Computed values

* GaIn3P3Sb in Pm, no. 6: PBEsol θD from elastic constants 274.8 K
* AgMgCsSe2 in Cmme, no. 67: PET-OMat-S (machine-learned potential) θD from elastic constants 136.9 K
* IrLaH6 in R-3m, no. 166: vdW-DF-cx θD from elastic constants 404.3 K
* CsB2NbO6 in R-3m, no. 166: N12 θD from elastic constants 383.0 K